TlI3 in Pnma, (001) surface, 9.6 Å film | HSE12s | theoretical smallest direct gap: 2.724 eV